{"formula": "SiO₂(101) surface in the α-cristobalite phase with a silanol number of 4.9 OH/nm² (single silanols)", "case": "etch step (*CH2)SiF(CH3)2 + H2O(g) → *CH3 + SiF(CH3)2(OH)(g) (H2O breaking the last Si-C back bond), periodic slab with a lateral area of 1.63 nm²", "xc": "HSE06-D3(BJ)//r2SCAN+rVV10", "remark": "not checked against measurements", "energy change on adsorption of the intact reactant (negative if bound) [eV]": -0.64, "energy of the separated products relative to the separated reactants [eV]": -0.47, "reaction energy from separated reactants to separated products at the most favorable site found [eV]": -0.53, "energy of the adsorbed products relative to the separated reactants [eV]": -1.15, "E_des of the gaseous product [eV]": 0.68}